Computed values

* cubic NO2 in Im-3: r2SCAN+D3(BJ) lowest zone-center optical phonon frequency (negative if imaginary) 61.14 cm^-1